Formula & Space group & System & Theory & ΔE for the lowest-energy Ga↔Te site swap [eV] \\
\hline
Ga$_{2}$SrTe$_{4}$ & Cccm & elements: Ga and Te & r2SCAN & 3.87 \\